At the TASK on r²SCAN geometries level, a 3C-SiC crystal (F-43m) with 3.0×10²¹ bismuth atoms per cubic centimeter incorporated on 6.25% of its carbon sites (periodic neutral impurities, r2SCAN lattice of the undoped host, spin-orbit coupling neglected) (remark: not checked against measurements; the valence band edge is ill-defined) shows a computed mean energy of the Bi p level in the gap (above the valence band edge) of 0.30 eV, a computed bottom of the Bi p level in the gap (above the valence band edge) of -0.26 eV, a computed top of the Bi p level in the gap (above the valence band edge) of 0.90 eV, a filling of the Bi p level in the gap of 100 % and a share on Bi of the Bi p level in the gap of 32 %.
According to CCSD(T)//ωB97X-D3(BJ), the EI fragmentation WI + e⁻ → I⁺ + W + 2e⁻ in the gas phase (remark: not checked against measurements; includes a large, rough spin-orbit shift; a ground state's spin is unsure) has a thermochemical threshold energy at 0 K of 13.08 eV.
At the r²SCAN+rVV10 level, one He atom in amorphous phase of Ga2O3 (at the transition state in the bottleneck of one simulation cell, within a ring of 5 Ga and 5 O, centered 1.52 Å from the nearest atom of the unperturbed glass, shortest contact He···O 1.98 Å) (remark: a learned potential made the glass) shows a Bader charge of He of -0.05 e, a largest displacement of an atom of the glass of 0.49 Å and a strain energy of the glass of 0.58 eV.
According to RPBE//rev-vdW-DF2, the reaction Nb(N(CH3)2)* + H* → Nb* + HN(CH3)2* on Si-terminated NbSi2(10-12) (remark: this method puts whole depositions too far uphill; the surface itself rearranges) has a reaction energy (each species adsorbed separately) of 0.90 eV.